Computed values

According to r²SCAN, rhombohedral RuCu₄ (space group #166) has an average volume per atom of 12.1 Å³ per atom.